First-principles data

When a V_{Mg}^0 center (site 3 of 3) in Sr2Mg4SnGe3 in P-4m2, no. 115 (30-atom cell, from the pure elements) is calculated with r²SCAN, the E_form is 0.6 eV. When ScPt6Zn in P4/mmm, no. 123 is calculated with r²SCAN, the a-axis lattice constant is 3.943 Å and the c-axis lattice parameter is 7.843 Å. We ran vdW-DF-C09 on Ba2La2CuAgO8 in Amm2, no. 38 and found that its density of states N(E) averaged over approximately EF ± 0.4 eV is 0.259 states/eV per atom. When the Ta2MoMn (110) surface in P4/mmm, no. 123 (6.6 Å film) is calculated with HSE06 (remark: doubtful), the DOS spin polarization near EF is -16.09 %.